## freestanding HfO2 membrane with (001) faces and 6 cation layers, derived from the polar oIII polymorph (Pca2_1), c as the polar axis, biaxial strain of -1.5%, no adsorbates, positive and negative faces defined by the unrelaxed slab's polarization
r2SCAN+rVV10 results
remark: not checked against measurements; the film left that phase as it relaxed, and what it became depends on the search
avg. O bond length (O CN = 2, positive polar face): 2.01 Å
avg. Bader charge of O (CN = 2, +P surface): -1.27 e
avg. O bond length (O CN = 3, positive polar face): 2.05 Å
avg. Bader charge of O (CN = 3, +P surface): -1.28 e
avg. O bond length (O CN = 4, positive polar face): 2.22 Å
avg. Bader charge of O (CN = 4, +P surface): -1.35 e

## substrate-free Hf0.5Zr0.5O2 film 5 cation layers thick, cut parallel to the (100) plane of the non-polar Pbcn crystal, indices defined for lattice constants 4.9, 5.7, 5.2 Å, hafnium and zirconium occupying alternate planes, nothing adsorbed
r2SCAN+rVV10 results
remark: not checked against measurements
average surface M–O_2c bond length: 1.97 Å
average net atomic charge (Bader) of surface oxygen with 2 cation neighbors: -1.23 e
average surface M–O_3c bond length: 2.08 Å
average net atomic charge (Bader) of surface oxygen with 3 cation neighbors: -1.32 e

## substrate-free ZrO2 film 6 cation layers thick, cut parallel to the (100) plane of the antipolar Pbca crystal, orientation referred to a 10.1 Å × 5.3 Å × 5.1 Å cell, in-plane strain εxx = εyy = -3%, uncovered faces
r2SCAN+rVV10 results
remark: not checked against measurements
average surface M–O_2c bond length: 2.02 Å
average net atomic charge (Bader) of surface oxygen with 2 cation neighbors: -1.27 e
average surface M–O_3c bond length: 2.09 Å
average net atomic charge (Bader) of surface oxygen with 3 cation neighbors: -1.32 e
average surface M–O_4c bond length: 2.20 Å
average net atomic charge (Bader) of surface oxygen with 4 cation neighbors: -1.34 e